We ran DD-PBE0 on HSE06 geometries on gold in an interstitial position in low quartz (silicon(IV) oxide) (charge 0, spin 1/2, about C1 symmetry, nucleus: O with 2 Si at 1.61 to 1.62 Å, 3.1 Å from the atom with the most spin) (remark: this charge is never the stable one) and found that its isotropic hyperfine interaction with the oxygen-17 nucleus is -10.7 MHz, its ¹⁷O dipolar hyperfine coupling T (A∥ = a$_{iso}$ + 2T) is -1.91 MHz, its C$_{Q}$(¹⁷O) is -5.60 MHz and its Voronoi spin population of the atom is 0.019 electrons. We ran ωB97M-V//r2SCAN+rVV10 on the reaction O-H* + HfCp(NMe2)3 → O-Hf(C5H5)(NMe2)2* + HNMe2 (HfCp(NMe2)3 = (cyclopentadienyl)tris(dimethylamido)hafnium) at a full inhibitor layer of (dimethylamino)trimethylsilane (bound by SiMe3(NMe2) + H* → SiC3H9* + C2H7N; 2.5 per nm²) on amorphous HfO$_{2}$ with 6.7 OH/nm² (lateral cell area: 1.19 nm²) (remark: not checked against measurements; a surface atom is drawn up, over an unknown barrier; one patch of a glass that a learned potential made) and found that its reaction energy before product desorption, relative to the separated reactants is 0.03 eV. We ran HSE06 on r2SCAN+rVV10 geometries on C-substituted Pca2₁ Hf$_{0.5}$Zr$_{0.5}$O$_{2}$, 6.25% of cation sites (zero external stress, single Hf$_{15}$Zr$_{15}$C$_{2}$O$_{64}$ SQS cell, concerted ferroelectric switching by O migration across the cation layers via Pbcm) and found that its computed bandgap energy (at the transition state) is 5.21 eV. When the etch step (*N)2SiF2 + H2O(g) → (*N)SiF2(OH) + *NH (H2O breaking the Si-N back bond; once the site has reacted with 1 HF) on amorphous Si$_{3}$N$_{4}$ substrate covered with NH$_{2}$ at 4.3 per nm² and NH at 4.3 per nm² (reacting Si: initial d(Si-F) = 1.59, 1.61 Å, d(Si-N) = 1.73, 1.75 Å, 1.73 Å bond broken, 1.16 nm² supercell) is calculated with r2SCAN+rVV10 (remark: not checked against measurements; one patch of a glass that a learned potential made; one site of one small amorphous model; the surface is metastable, as it has a lower form), the E$_{ads}$ of the reactant (negative if bound) is -0.51 eV and the energy of reaction from isolated reactants to product at the most favorable site sampled is -1.16 eV. We ran r²SCAN on an In atom (bonded to 5 O; 2.57 Å from the defect) at interstitial H (charge -1; as H on metal; nearest metals In at 1.7 Å, Ga at 2.4 Å, In at 2.6 Å, In at 3.1 Å and In at 3.2 Å) in InGaZnO$_{4}$ with an amorphous structure (remark: not checked against measurements; a learned potential made the glass; usually not the lowest form at this charge; without the cell's charged background, about 0.2 eV higher per unit of positive charge; with the core hole its sign may differ) and found that its In 1s binding energy shift in the initial-state approximation, relative to the In mean in the pristine film is -0.01 eV and its initial-state ΔBE(In 1s) vs. the same atom without the defect is -0.17 eV. We ran HISS on O-vacancy defect near the interface between Al$_{2}$O$_{3}$ and Si(001) (2.8 Å into the amorphous Al2O3 from interface 1, the upper (001) face of Si against Al2O3, at a site bonded to 3 Al, Fermi level at the VBM of Si, against O2 molecules) (remark: one site in one model; a nearby site is lower; a lower state of another sort isn't counted; a lower structure may be missing; not checked against measurements) and found that its defect formation energy in charge state +2 is 4.83 eV. When a surface Ru atom (bonded to 9 Ru, and to Cl and Mo of the adsorbate; 0.1 Å above the adsorbate-free surface's top heavy atom) beside the adsorbed product of the step MoO2Cl2 → MoOCl2* + O* on clean Ru(0001) (adsorption density 0.99 nm⁻²) is calculated with RPBE ΔSCF on r2SCAN+rVV10 geometries (remark: its lab check passed, but had no case like this; the product may have lower forms), the Ru 3d5/2 core-level binding energy relative to E$_{F}$ (calibrated against one experimental peak) is 279.82 eV and the XPS chemical shift of Ru 3d5/2 from the substrate component is -0.17 eV. We ran optB88-vdW//rev-vdW-DF2 on the surface reaction CHCHCH_ads → C$_{2}$H$_{2}$_ads + CH_ads on TaSi$_{2}$(10-12), Si termination (remark: the same calculation in rev-vdW-DF2 missed its lab check; the surface itself rearranges) and found that its E$_{a}$ from the adsorbed reactant is 0.87 eV. When SiClCH2CHCH2* decomposition to CH2CHCH2* + SiCl* on an Si-terminated PtSi(011) slab with axes labelled so that b < a < c is calculated with harmonic transition-state theory on RPBE//rev-vdW-DF2 (remark: the barrier may be far too high, as the path may not begin at the reactant's lowest pose), the log10(k$_{f}$/s⁻¹) at 200 °C is 7.8, the log10(k$_{f}$/s⁻¹) at 300 °C is 9.0, the log10(k$_{f}$/s⁻¹) at 400 °C is 9.7 and the log₁₀(k_−1/s⁻¹), reverse step, per site with θ = 1 for each reacting adsorbate, T = 300 °C is 10.6. We ran r2SCAN on r2SCAN+rVV10 geometries on reacted SiMe3F (split into C2H6FSi (on Ru) and CH3 (on Ru)) on bare RuAl(110) (coverage 1.00 per nm²) (remark: other products may be lower) and found that its electron work function (EWF) with adsorbate is 4.42 eV. We ran rev-vdW-DF2 on Al(CH$_{3}$)ClI dissociation into AlClI and CH$_{3}$ on the Al-terminated (110) surface of γ-TiAl and found that its length of the breaking Al-C bond in the transition state is 2.63 angstrom, its magnitude of the TS imaginary frequency with the slab atoms held fixed is 83 cm⁻¹, its Q$_{ads}$^TS (Bader, net) is -1.45 e and its zero-point vibrational energy correction to the forward reaction barrier is -0.01 eV. When a phosphorus-for-silicon substitution in 3C-carborundum (charge state +1, free-carrier scattering neglected, defect concentration 1 × 10²⁰ cm⁻³) is calculated with PBEsol (partly with r2SCAN force constants) + T-matrix and Boltzmann transport (remark: the same calculation in r2SCAN missed its lab check on dopants that give free carriers; the defect's scattering is probably a little low), the phononic thermal conductivity k$_{ph}$ at 200 K is 846 W/m-K, the phononic thermal conductivity k$_{ph}$ at 400 K is 310 W/m-K and the phononic thermal conductivity k$_{ph}$ at 600 K is 188 W/m-K. When the etch step *CuI + *I → CuI2(g) (the Cu is an adatom, and takes I from the terrace) on Cu(100) with 3.9 I per nm² on its terrace (1.01 nm² cell) is calculated with r2SCAN+rVV10 (remark: not checked against measurements; the open-shell product is less sure), the reaction energy to the separated products is 3.86 eV, the ΔE$_{des}$ of the gaseous product is 3.88 eV and the ΔE$_{des}$ of the volatile product from its most stable adsorbed configuration located is 4.23 eV. When a Zn atom (bonded to 4 O and 1 H; to 5 O without the defect; 1.81 Å from the defect) at interstitial H (charge -1; as H on metal; nearest metals Zn at 1.7 Å, Zn at 1.8 Å, Zn at 1.9 Å, Ga at 3.1 Å and Ga at 3.5 Å) in gallium zinc oxide (amorphous, 2 Ga per 1 Zn) is calculated with r²SCAN (remark: such values missed their lab check; a learned potential made the glass; usually not the lowest form at this charge; includes a lasting rearrangement of the glass), the QCC C_Q for Zn-67 is -14.6 MHz and the electric field gradient asymmetry parameter is 0.17. When an MFM capacitor at V = 0 (film: Pca21 Hf$_{0.5}$Zr$_{0.5}$O$_{2}$ (111), both electrodes: Ru (0001)) (6 cation planes thick, ordered alloy, hcp Ru strained to fit the film, abrupt single-domain model, polarization counted from cubic fluorite, with W in place of all the outermost cations and 1 O added for each outermost cation at its top interface, at the top electrode) is calculated with PBEsol with a finer k-mesh on r2SCAN+rVV10 geometries (remark: the same calculation in r2SCAN+rVV10 missed its lab check; includes any change in the interface's bonding), the Δφ$_{Bn}$ on switching P from pointing toward the electrode to pointing away from it is 0.29 eV. When SrAu$_{2}$Sn$_{2}$ [P4/nmm] (cell and coordinates from the r²SCAN meta-GGA) is calculated with HSE06 + Boltzmann transport with a constant relaxation time (remark: the same calculation in r2SCAN missed its lab check on Hall coefficients for a constant mean free path), the ordinary R$_{H}$ (B ∥ a, B → 0, 295 K) is 5.99 ×10⁻¹⁰ m³/C, the low-field ordinary R$_{H}$ (295 K, H ∥ c) is -0.628 ×10⁻¹⁰ m³/C and the ordinary ⟨R$_{H}$⟩ (295 K, B → 0, orientation average) is 3.78 ×10⁻¹⁰ m³/C. We ran r²SCAN on an In atom (neighbours O at 2.13, 2.14, 2.18 and 2.20 Å; nearest metal Zn at 3.16 Å; 2.08 Å from the defect) with the most spin in its sphere at an O vacancy (charge +1; the missing O was bonded to 2 In and 2 Zn; nearest metals Zn at 2.0 Å, In at 2.1 Å, In at 2.4 Å, Zn at 2.8 Å and In at 3.4 Å) in amorphous In-Ga-Zn-O (In:Ga:Zn = 2:1:3) (remark: not checked against measurements; a learned potential made the glass; it may ionize in a larger cell; this method's Ga and In couplings were 30 to 70% too small in two measured radicals; the isotropic part lacks core polarization; this form is never the stable one in HSE06) and found that its A$_{iso}$(¹¹⁵In) is 3833 MHz, its principal hyperfine parameter A$_{ii}$ of ¹¹⁵In (smallest in magnitude) is 3774 MHz, its ¹¹⁵In HFCC (intermediate-magnitude principal component) is 3776 MHz and its ¹¹⁵In HFCC (largest-magnitude principal component) is 3950 MHz. When a germanium-for-nitrogen substitution in gallium mononitride (charge 0, spin 1/2, about C1 symmetry, nucleus: Ga with 4 N at 1.92 to 1.95 Å, 5.01 Å from the atom with the most spin) is calculated with HSE, the ⁶⁹Ga quadrupole coupling constant is -7.47 MHz, the asymmetry parameter η is 0.36, the Voronoi spin population of the atom is 0.006 electrons, the net s-electron spin within the atom's projector augmented-wave sphere is 0.001 electrons, the p-orbital spin population in the atom's PAW sphere is 0.004 electrons and the N$_{d}$↑ − N$_{d}$↓ in the atom's PAW sphere is 0.002 electrons. When C$_{2}$H$_{6}$ on the (211) surface of iridium is calculated with detailed balance with unit sticking on r2SCAN+rVV10//rev-vdW-DF2 (remark: the same calculation in rev-vdW-DF2 missed its lab check on binding energies), the log10 of the rate constant for desorption in s⁻¹ at 200 °C is 8.7, the log10 of the rate constant for desorption in s⁻¹ at 300 °C is 9.7 and the log10 of the rate constant for desorption in s⁻¹ at 400 °C is 10.4. When electron ionization of gaseous FeI$_{2}$(CO)$_{3}$ with neutral loss of FeI$_{2}$(CO)$_{2}$ to leave CO⁺ and 2 free electrons is calculated with ωB97M-V//ωB97X-D3(BJ) (remark: not checked against measurements; a ground state's spin is unsure), the thermochemical threshold E$_{th}$(0 K) is 14.39 eV. We ran ωB97M(2) with measured sublimation enthalpies and rev-vdW-DF2's formation energy of the solid on the reaction Ru(acac)3(g) + 15 SiHCl3(g) → RuSi(s) + 15/2 SiCl4(g) + 13/2 SiCl2(g) + 15/2 C2H2(g) + 7/2 H2(g) + 2 HCl(g) + 6 H2O(g) (acac: acetylacetonate) (remark: the same calculation in ωB97M-V missed its lab check) and found that its enthalpy of reaction at 298 K is 25.24 eV. When B3-type GaN with Nd at 33.3% cation-site occupancy (zero pressure, one Ga$_{32}$Nd$_{16}$N$_{48}$ SQS) is calculated with r2SCAN+rVV10 (remark: not checked against measurements; sensitive to the k-mesh or electronic state), the energy difference from the wurtzite phase, E − E$_{wurtzite}$ is 51.5 meV per formula unit. We ran r²SCAN on a hydroxyl's H at interstitial H (charge +1) in amorphous In-Ga-Zn-O (In:Ga:Zn = 1:2:1) (remark: such values missed their lab check, which had only other elements; a learned potential made the glass; some sites include a lasting rearrangement of the glass) and found that its absolute ²H quadrupole coupling constant C_Q, averaged over 15 sites is 0.255 MHz, its ²H nuclear quadrupole coupling constant C_Q (absolute value, minimum over 15 sites) is 0.183 MHz, its largest absolute ²H quadrupole coupling constant C_Q among 15 sites is 0.310 MHz and its 1σ width of the distribution of ²H quadrupolar coupling (C_Q) magnitudes over 15 sites is 0.036 MHz. We ran PBEsol on r2SCAN+rVV10 geometries on a free-standing (010) film of 6 cation layers cut from monoclinic (P21/c) Hf0.5Zr0.5O2 (Hf and Zr in alternate planes, with 2 NH3 taken up on each face per 27 Å² cell) (remark: not checked against measurements; sensitive to the arrangement of H) and found that its absolute difference in E$_{vac}$ between the top and bottom surfaces is 0.06 eV. We ran a mean-field microkinetic model on rev-vdW-DF2 (worse than guessing on published processes) on three-step thermal RhAl ALD on the Al/Rh-terminated (110) face of RhAl with [RhCl(CO)2]2, AlCl3 and H2 pulsed in that order (doses: 10 Pa for 2 s then 100 Pa for 10 s then 100 Pa for 10 s, with 5 s purges) (remark: this model missed its lab check; growth from the precursor alone may be false; the model has no sink for the precursor's carbon, so any that stays limits growth; rests on which adsorbates are assumed to crowd each other; the film may be impure; near this end, the cycles swing, perhaps falsely, and their mean is taken) and found that its bottom of the ALD process temperature window, scan of 50–400 °C is 225 °C. When O in place of one Ir atom 4.4 Å below the Al/Ir-terminated IrAl(110) surface (O relaxes off the site) is calculated with RPBE on rescaled rev-vdW-DF2 geometries (remark: the same calculation in rev-vdW-DF2 missed its lab check on pure metals), the E$_{f}$(O_Ir) referenced to H$_{2}$O(g) − H$_{2}$(g) and solid Ir is 2.78 eV. When one impact of a neutral 15 eV Ar atom on (2×1)-reconstructed silicon (100) surface with one bromine atom bonded to each dimer atom (incident along the normal, on a line that passes 0.93 Å from Br 2.1 Å above the top and 0.70 Å from Si at the top, slab at 0 K, at the moment of the greatest force on the projectile) is calculated with RPBE on r2SCAN geometries (remark: not checked against measurements; one trajectory, not a mean), the potential energy relative to the slab at rest and the projectile at infinity is 8.62 eV. When an Al atom (bonded to Cl) of gaseous aluminium monochloride (AlCl) (isolated molecule) is calculated with r2SCAN on r2SCAN+rVV10 geometries, the ground-state q$_{Bader}$(Al) is 0.83 e and the final-state Bader charge of Al, including the core-hole charge is 1.45 e. When Cu(dmap)2 + H → Cu(CH$_{3}$N(CH$_{3}$)CHCH(CH$_{3}$)O)(dmap) + H$_{2}$ (abstraction, gas phase) (dmap: 1-dimethylamino-2-propoxide) is calculated with transition-state theory with Eckart tunneling on ωB97M-V//ωB97X-D3(BJ) (remark: not checked against measurements), the log10 of the high-pressure-limit rate constant (cm³ molecule⁻¹ s⁻¹) at 100 °C is -14.7, the log10 of the high-pressure-limit rate constant (cm³ molecule⁻¹ s⁻¹) at 200 °C is -13.8, the log10 of the high-pressure-limit rate constant (cm³ molecule⁻¹ s⁻¹) at 300 °C is -13.2 and the log10 of the high-pressure-limit rate constant (cm³ molecule⁻¹ s⁻¹) at 400 °C is -12.8. When the reaction Ru(cymene)(chd) → Ru(cymene)* + chd (Ru(cymene)(chd) = (1,3-cyclohexadiene)(p-cymene)ruthenium) on amorphous Al$_{2}$O$_{3}$ with 7.2 OH/nm² (lateral cell area: 1.11 nm²) is calculated with HSE06-D3(BJ)//r2SCAN+rVV10 (remark: r2SCAN+rVV10 missed its lab check on barriers; a lower path may exist; crowded by its periodic images; one patch of a glass that a learned potential made; the products lie above the transition state; the saddle may be that of another motion; the slab has a lower form), the E$_{TS}$ relative to the separated reactants is 0.10 eV. When a Zn atom (bonded to 4 O; 3.54 Å from the defect) at an O vacancy holding one H (charge +1; as H on metal; the missing O was bonded to 1 Ga and 3 Zn; nearest metals Zn at 1.5 Å, Zn at 2.1 Å, Zn at 2.1 Å, Ga at 2.4 Å and Zn at 3.4 Å) in amorphous Ga-Zn oxide (Ga:Zn = 1:5) is calculated with r²SCAN (remark: such values missed their lab check; a learned potential made the glass), the QCC C_Q for Zn-67 is 20.3 MHz and the electric field gradient asymmetry parameter is 0.13. When polar Pca2₁ HfO$_{2}$ with cation-site fractions of 6.25% Sc and 6.25% Nb (zero pressure, one Hf$_{28}$Sc$_{2}$Nb$_{2}$O$_{64}$ SQS) is calculated with GGA-PBEsol, the mean static k value at fixed strain is 23.4, the static dielectric constant along the long a axis at fixed strain is 20.9, the ε$_{22}$^S (static) is 25.9 and the clamped static relative permittivity along the polar axis c is 23.4.